r2SCAN+rVV10 gives Zn₄SeS₃ (space group P4̄3m, #215) a bulk modulus of 78 GPa.
DFT (r2SCAN) predicts that the (211) surface of Tl2Pt2O7 (space group Fd-3m) (remark: may be polar) has a specific surface energy of 1.8 J/m2.
DFT (r2SCAN) gives SrMgSi (space group Pnma, #62) a density of 3.05 g/cm³, a decomposition energy (negative if stable) of 12 meV/atom and a cohesive energy Ec of 3.19 eV/atom.
DFT (r2SCAN) predicts that MnN (space group Cm) has a modulus of rigidity of 120 GPa and a Young's modulus (Y) of 296 GPa.